First-principles data

At the transition-state theory on r2SCAN+rVV10 (no better than guessing on published processes) level, the initial uptake of tricarbonyl(trimethylenemethane)ruthenium after the inhibitor trimethoxy(propyl)silane (100 Pa; a layer with a one-molecule gap in each cell wherever it stays) on bare Ru(0001) versus methylated amorphous SiO2 (a model of SiOCH), with 2.8 Si-CH3 and 1.4 OH per nm² (P_prec = 10 Pa) (remark: this method missed its lab check on sticking probabilities; first steps on ideal surfaces, not a film's selectivity; one patch of a glass that a learned potential made; the limits are for a further step that takes 1 s or no time; the slab may have a lower form; this approach missed its lab check on selectivity; uptake on Ru(0001) may be too high; uptake on SiOCH may be too low) shows a lower bound on the base-10 logarithm of the uptake rate on Ru(0001) relative to SiOCH at 250 °C of 9.7, a lower bound on the base-10 logarithm of the uptake rate on Ru(0001) relative to SiOCH at 350 °C of 8.9, an upper limit of log10(R_Ru(0001)/R_SiOCH) for uptake at 250 °C of 11.1 and an upper limit of log10(R_Ru(0001)/R_SiOCH) for uptake at 350 °C of 12.2.